DFT results

When Ag₂CdSnSe₂Te₂ in Aem2, orthorhombic is calculated with r2SCAN meta-GGA, the density of states within about 0.4 eV of the Fermi level is 0.259 states/eV per atom and the energy relative to the Fmm2 order is 63.18 meV/atom.